{"compound": "gaseous Re(N(CH3)2)Cl4", "method": "r2SCAN-D4//ωB97X-D3(BJ)", "remark": "the singlet is spin-contaminated, so the true gap may be twice this; strong spin-orbit coupling is left out", "S–T gap (E_singlet − E_triplet) [kJ/mol]": 33.8}